DFT results

β-gallia in No. 12, titanium at the gallium position complexed with the oxygen vacancy, CN(Ga site) = 6 O at 2.00 Å on average, CN(O site) = 3 Ga at 1.87 Å on average, total moment 0 μ_B in the +1 charge state and 1 μ_B in the 0 charge state | HISS (remark: the pair isn't bound at some charges; the host also self-traps holes; such barriers missed their lab check, and real ones can be far lower) | classical hole capture barrier at charge 0 from the configuration coordinate diagram: 1.66 eV | non-radiative hole-capture barrier by Marcus theory, starting from charge state 0: 1.08 eV
m-hafnium dioxide, titanium at the hafnium position complexed with the oxygen vacancy, at the O site with 3 Hf neighbors (average distance 2.08 Å), spin moment 0 μB in the +2 charge state and 1 μB in the +1 charge state | DFT-HSE06 (remark: the host also self-traps holes; such barriers missed their lab check, and real ones can be far lower) | classical hole capture barrier at charge +1 from the configuration coordinate diagram: 1.09 eV | non-radiative hole-capture barrier by Marcus theory, starting from charge state +1: 1.01 eV